Calculated properties

Q: What does r2SCAN give for the neutral Mo(Nb) defect in hexagonal NbMoN2 (P-6m2, #187) (48 atoms/cell)?
A: The avg. 1NN radial relaxation around the defect (+ outward, − inward) is -0.026 angstrom and the maximum host-atom displacement Δr_max is 0.027 angstrom.